{"compound": "the aqueous oxidation of the Ge-Ge bond of GeH3-GeH3 (a cluster model of germanium) by H2O2 with HF", "system": "3 further explicit waters, etchant at 1 mol/L, its parts already together, one-step oxidation", "method": "ωB97M-V/SMD//B3LYP-D4", "remark": "this method missed its lab check; probably too high, as this functional overestimates saddles with a long O-O bond", "electronic energy of the transition state relative to the separated reactants (2 Ge-O bonds form, Ge-Ge breaks, O-O breaks and H transfer) [kJ/mol]": 130.7}